Simulation summary

Crystal	System	Functional	Remark	Quadrupole coupling C_Q of ¹⁷O [MHz]
InGaZnO₄ with an amorphous structure	O atom (bonded to 2 In and 2 Zn; to 1 In and 2 Zn without the defect; 2.72 Å from the defect) at interstitial H (charge -1; as a hydroxyl; nearest metals Zn at 2.1 Å, Ga at 2.4 Å, In at 2.5 Å, Zn at 2.6 Å and Zn at 2.7 Å)	HSE06 on r²SCAN geometries	such values missed their lab check; a learned potential made the glass; metals trap two of the electrons, and in HSE06 such forms are almost never as stable as charge +1; includes a lasting rearrangement of the glass	2.84